Simulation summary

Formula & Symmetry & System & Method & Remark & Result \\
\hline
TaCrAlC & #186 & - & r2SCAN & doubtful: the cells may be in different spin or electronic states, so their differences needn't come from the stated change & electronic density of states near the Fermi level (within about 0.2 eV) 0.496 states/eV per atom \\
ordered Fe₂Ga₀.₅Al₂.₅ (110) & #123 & d_slab = 6.2 Å & PBEsol & - & electronic density of states near the Fermi level (within about 0.2 eV) 0.917 states/eV per atom; spin polarisation of the electronic states near the Fermi level -52.54 %; highest spin magnetic moment among all atomic sites 2.040 Bohr magnetons \\
Sc2FeAl4Ge2 & I4/mmm & - & LDA & - & electronic density of states near the Fermi level (within about 0.2 eV) 0.449 states/eV per atom \\
B1 ThC (001) & - & d_slab = 5.3 Å & PBEsol & - & electronic density of states near the Fermi level (within about 0.2 eV) 0.281 states/eV per atom \\
MoCo₃Si₅ (112̄0) & #156 & d_slab = 5.7 Å & LDA & - & electronic density of states near the Fermi level (within about 0.2 eV) 0.597 states/eV per atom \\
Ge₃Te₄ & #166 & - & HSE06 & doubtful & electronic density of states near the Fermi level (within about 0.2 eV) 0.436 states/eV per atom \\
L12 TiRh₃ (111) & - & d_slab = 6.6 Å & r2SCAN & - & electronic density of states near the Fermi level (within about 0.2 eV) 1.143 states/eV per atom \\
Co₄CuSe₈ (001) & #216 & d_slab = 4.9 Å & HSE06 & - & electronic density of states near the Fermi level (within about 0.2 eV) 0.411 states/eV per atom \\
SbSe₂ & #166 & two-dimensional crystal, 1-layer & PBEsol+D3(BJ) & - & electronic density of states near the Fermi level (within about 0.2 eV) 0.657 states/eV per atom \\
SrIrZn2 & P63/mmc & (10-10) surface, 3.7 Å film & HSE06 & doubtful & electronic density of states near the Fermi level (within about 0.2 eV) 0.244 states/eV per atom \\
AuCu₂NiSn₂ (100) & #12 & d_slab = 19.5 Å & HSE03 & - & electronic density of states near the Fermi level (within about 0.2 eV) 0.320 states/eV per atom \\
PdAl₄Si & #166 & - & vdW-DF-cx & - & electronic density of states near the Fermi level (within about 0.2 eV) 0.314 states/eV per atom \\
Ag₃In (100) & #59 & d_slab = 4.7 Å & LDA & - & electronic density of states near the Fermi level (within about 0.2 eV) 0.446 states/eV per atom \\
Au2Cu & I4/mmm & - & AM05 & - & electronic density of states near the Fermi level (within about 0.2 eV) 0.264 states/eV per atom; ⟨vF⟩ 10.78 10⁵ m/s \\
PdZn₅ & #189 & - & MS-PBEl & - & electronic density of states near the Fermi level (within about 0.2 eV) 0.252 states/eV per atom \\
Rh₂PdSn (100) & #139 & d_slab = 4.1 Å & r2SCAN+rVV10 & - & electronic density of states near the Fermi level (within about 0.2 eV) 1.608 states/eV per atom \\